First-principles data

neodymium-doped HfO<sub>2</sub> in the polar Pca2_1 phase, Nd on 6.25% of cation sites with compensating V_O on 1.56% of O sites, film orientation (001), +2% biaxial strain, Hf<sub>30</sub>Nd<sub>2</sub>O<sub>63</sub> simulation cell, one quasi-random structure; DFT-r2SCAN (remark: not checked against measurements); a lattice parameter 5.380 Å; b lattice parameter 5.155 Å; lattice parameter c 5.046 Å